| Compound | Symmetry | System | Theory | Remark | Result |
|---|---|---|---|---|---|
| Si(111) with an overlayer of SiO$_2$ | - | Si atom (bonded to 4 Si at 2.33 to 2.37 Å; 3.3 Å from the defect's centre; 7.0 Å into the Si from the interface) at interstitial H (charge +1; 9.0 Å into the Si from the interface) in a stack | PBEsol ΔSCF on HSE06 geometries | atoms' shifts narrowly missed their lab check; one small model of the interface; the frozen core made Si's shifts 12% too large in test molecules | Si 2p binding energy minus its mean over interior atoms of the silicon without the defect 0.42 eV; initial-state Si 2p CLS vs. the mean line of the defect-free Si interior 0.42 eV; contribution of final-state effects to ΔE$_B$(Si 2p), measured from the mean E$_B$ inside the Si without the defect 0.00 eV |
| SiO$_2$ on the (0001) and (000-1) surfaces of 4H-SiC | - | Si atom (bonded to 1 H at 1.44 Å and 3 O at 1.61 to 1.64 Å; bonded to the added H; 2.6 Å into the amorphous SiO2 from the interface at the Si face (0001) of 4H-SiC) at an O vacancy with added 2 H (charge 0; 1.0 Å into the amorphous SiO2 from the interface at the Si face (0001) of 4H-SiC) in a stack | PBEsol ΔSCF on HSE06 geometries | atoms' shifts narrowly missed their lab check; one small model of the interface; the frozen core made Si's shifts 12% too large in test molecules; includes this model's interface dipole | ΔBE(Si 2p) vs. the interior average of defect-free 4H-SiC 1.35 eV; initial-state (IS) core-level shift ΔE$_{IS}$ of Si 2p, with the mean binding energy inside defect-free 4H-SiC taken as zero 0.12 eV; final-state shift ΔE$_{final}$(Si 2p) vs. the mean line inside defect-free 4H-SiC 1.23 eV |
| 4H-SiC | P63mc | Ti on Si's site next to a vacancy of C, 4H polytype, charge +2, on the C site with 4 Si at 1.88 to 1.90 Å and the Si site with 4 C at 1.88 to 1.89 Å, atom: Si with 3 C at 1.84 to 1.86 Å, 2.0 Å from the defect | r2SCAN ΔSCF | such values missed their lab check; the frozen core may make Si's shifts 10 to 20% too large | Si 2p core-level shift relative to the same site in the perfect crystal 0.89 eV; Si 2p core-level binding energy shift relative to the average over Si sites in the perfect crystal 0.91 eV; Si 2p initial-state CLS vs. the equivalent site in defect-free bulk 1.34 eV; final-state relaxation contribution to the Si 2p BE shift from the perfect-lattice value at the same site -0.45 eV |
| HfO2/SiO2 on Si(001) | - | Si atom (bonded to 1 O at 1.65 Å and 3 Si at 2.37 to 2.49 Å; 1.3 Å from the defect's centre; 0.4 Å into the Si from the Si/SiO2 interface at the channel's upper face) at an O vacancy (charge 0; 0.1 Å into the amorphous SiO2 from the Si/SiO2 interface at the channel's upper face) in a stack | r2SCAN ΔSCF on HSE06 geometries | atoms' shifts narrowly missed their lab check; one small model of the interface; the frozen core made Si's shifts 12% too large in test molecules | Si 2p binding energy minus its mean over interior atoms of the silicon without the defect 1.19 eV |
| Al$_2$O$_3$ on SiO$_2$ (both amorphous) | - | Si atom (bonded to 1 H at 1.47 Å and 3 O at 1.62 to 1.63 Å; bonded to the added H; 2.6 Å into the amorphous SiO2 from the interface) at interstitial H (charge -1; 3.8 Å into the amorphous SiO2 from the interface) in a stack | r2SCAN ΔSCF on HSE06 geometries | atoms' shifts narrowly missed their lab check; one small model of the interface; atoms move off their sites; the frozen core made Si's shifts 12% too large in test molecules | ΔBE(Si 2p) vs. the interior mean of defect-free amorphous SiO$_2$ -1.29 eV |
| SiO$_2$/Si$_{0.75}$Ge$_{0.25}$(110) strained to Si | - | Si atom (bonded to 3 O at 1.62 to 1.63 Å and 1 Si at 2.55 Å; 1.3 Å from the defect's centre; 5.3 Å into the amorphous SiO2 from the other interface) at an O vacancy (charge 0; 5.5 Å into the amorphous SiO2 from the interface) in a stack | PBEsol ΔSCF on HSE06 geometries | atoms' shifts narrowly missed their lab check; one small model of the interface; a final state kept from drawing electrons into an empty level; the frozen core made Si's shifts 12% too large in test molecules; includes this model's interface dipole | Si 2p binding energy shift referenced to the average in the interior of defect-free Si$_{0.75}$Ge$_{0.25}$ 3.28 eV; ΔE$_{init}$(Si 2p) relative to the mean binding energy inside defect-free Si$_{0.75}$Ge$_{0.25}$ 1.44 eV; final-state shift ΔE$_{fin}$(Si 2p) relative to the defect-free Si$_{0.75}$Ge$_{0.25}$ interior mean 1.84 eV |
| HfO$_2$ on SiO$_2$ (both amorphous) | - | Si atom (bonded to 4 O at 1.58 to 1.72 Å; 4.2 Å from the defect's centre; 0.9 Å into the amorphous SiO2 from the interface) at interstitial H (charge +1; 0.9 Å into the amorphous SiO2 from the interface) in a stack | r2SCAN ΔSCF on HSE06 geometries | atoms' shifts narrowly missed their lab check; one small model of the interface; the frozen core made Si's shifts 12% too large in test molecules | Si 2p core-level shift relative to the same atom in the defect-free structure 0.31 eV |
| zinc-blende GaP | No. 216 | complex of Cd incorporated on the Ga sublattice and Si incorporated on the Ga sublattice, charge 0, atom: Si with 4 P at 2.24 to 2.29 Å, part of the defect | r2SCAN ΔSCF | such values missed their lab check; one k-point can split like atoms by about 0.3 eV; the frozen core may make Si's shifts 10 to 20% too large | Si 2p BE shift referenced to the silicon-on-gallium defect with charge +1 -0.35 eV; Si 2p BE shift due to initial-state effects, relative to the Si-on-Ga defect at q = +1 -0.36 eV; final-state contribution to the Si 2p core-level shift relative to Si on the Ga site in charge state +1 0.01 eV |
| SiO$_2$/Si$_{0.5}$Ge$_{0.5}$(001) strained to Si | - | Si atom (bonded to 2 Si at 2.31 to 2.34 Å and 1 Ge at 2.44 Å; 0.0 Å from the defect's centre; 0.7 Å into the Si0.5Ge0.5 from the interface) at a Si dangling bond (backed by two Si and one Ge, a centre of the Pb family) (charge -1; 0.7 Å into the Si0.5Ge0.5 from the interface) in a stack | PBEsol ΔSCF on HSE06 geometries | atoms' shifts narrowly missed their lab check; one small model of the interface; the alloy is an ordered stand-in; the frozen core made Si's shifts 12% too large in test molecules | Si 2p core-level shift relative to the same atom in the defect-free structure -1.20 eV; initial-state part of the defect-induced Si 2p BE shift (same atom, with vs. without the defect) -0.97 eV; contribution of final-state screening to the silicon 2p XPS shift compared with the same atom without the defect -0.23 eV |
| layer of SiO$_2$ on top of Si$_3$N$_4$ | - | Si atom (bonded to 3 N at 1.76 to 2.03 Å; 3.7 Å from the defect's centre; 5.4 Å into the amorphous Si3N4 from the other interface) at an N vacancy (charge -3; 5.8 Å into the amorphous Si3N4 from the interface) in a stack | PBEsol ΔSCF on HSE06 geometries | atoms' shifts narrowly missed their lab check; one small model of the interface; atoms move off their sites; a lower structure may be missing; the frozen core made Si's shifts 12% too large in test molecules | Si 2p core-level shift relative to the same atom in the defect-free structure -3.17 eV; initial-state part of the defect-induced Si 2p BE shift (same atom, with vs. without the defect) -3.04 eV; contribution of final-state screening to the silicon 2p XPS shift compared with the same atom without the defect -0.13 eV |
| bixbyite In2O3 | Ia-3 | Si on In's site next to Zn on In's site, charge 0, on the In site with 6 O at 2.13 to 2.23 Å, atom: Si with 4 O at 1.65 to 1.70 Å, part of the defect | r2SCAN ΔSCF | such values missed their lab check; the frozen core may make Si's shifts 10 to 20% too large | Si 2p BE shift referenced to the silicon-on-indium defect with charge +1 -0.87 eV; Si 2p BE shift due to initial-state effects, relative to the Si-on-In defect at q = +1 -1.19 eV; final-state contribution to the Si 2p core-level shift relative to Si on the In site in charge state +1 0.32 eV |
| amorphous SiO2 on amorphous InGaZnO4 (model 2) | - | Si atom (bonded to 4 O at 1.57 to 1.78 Å; 1.9 Å from the defect's centre; 5.1 Å into the amorphous SiO2 from the interface) at an O vacancy (charge +2; 5.7 Å into the amorphous SiO2 from the interface) in a stack | PBEsol ΔSCF on HSE06 geometries | atoms' shifts narrowly missed their lab check; one small model of the interface; atoms move off their sites; the frozen core made Si's shifts 12% too large in test molecules | ΔBE(Si 2p) vs. the interior mean of defect-free amorphous SiO$_2$ 2.12 eV; initial-state component of the Si 2p binding-energy shift, referenced to the average peak position inside the pristine a-SiO$_2$ 2.23 eV; final-state contribution to the Si 2p core-level shift relative to the mean line inside defect-free amorphous SiO$_2$ -0.11 eV |
| Ru(0001)/a-SiO$_2$/Ru(0001) stack with 1.1 extra O atoms per nm² | - | Si atom (bonded to 3 O at 1.61 to 1.67 Å and 1 Si at 2.51 Å; 1.2 Å from the defect's centre; 3.5 Å into the amorphous SiO2 from the electrode's outer plane) at an O vacancy (3.8 Å into the amorphous SiO2 from the electrode's outer plane) in a stack | r2SCAN ΔSCF | atoms' shifts narrowly missed their lab check; one small model of the interface; the shift's zero is unsure by a few tenths of an eV; the frozen core made Si's shifts 12% too large in test molecules | Si 2p XPS peak shift toward higher binding energy relative to the mean line of defect-free a-SiO$_2$ at 3–5.5 Å from the metal -1.65 eV |
| rutile GeO$_2$ | - | complex of Al incorporated on the Ge sublattice and Si incorporated on the Ge sublattice, charge -1, atom: Si with 6 O at 1.76 to 1.85 Å, part of the defect | PBEsol ΔSCF on r2SCAN geometries | such values missed their lab check; the frozen core may make Si's shifts 10 to 20% too large | Si 2p BE shift referenced to the silicon-on-germanium defect with charge 0 -0.43 eV |
| amorphous SiO$_2$ sandwiched between TiN(001) electrodes with 1.7 additional O atoms/nm² | - | Si atom (bonded to 1 H at 1.50 Å and 3 O at 1.60 to 1.71 Å; bonded to the added H; 2.6 Å into the amorphous SiO2 from the electrode's outer plane) at H on O's site (2.0 Å into the amorphous SiO2 from the electrode's outer plane) in a stack | LAK ΔSCF on r2SCAN geometries | atoms' shifts narrowly missed their lab check; one small model of the interface; the frozen core made Si's shifts 12% too large in test molecules | Si 2p core-level shift relative to the same atom in the defect-free structure -0.60 eV |
| zinc-blende Si$_{0.5}$Ge$_{0.5}$ | No. 216 | Cu incorporated on the Si sublattice, an ordered alloy, charge -3, atom: Si with 4 Ge at 2.39 to 2.41 Å, 3.9 Å from the defect | r2SCAN ΔSCF | such values missed their lab check; one k-point can split like atoms by about 0.3 eV; the frozen core may make Si's shifts 10 to 20% too large | Si 2p XPS chemical shift relative to the defect-free host -0.89 eV; initial-state component of the silicon 2p XPS chemical shift, referenced to the defect-free host -0.86 eV; final-state relaxation contribution to the Si 2p BE shift from the perfect-lattice value -0.03 eV |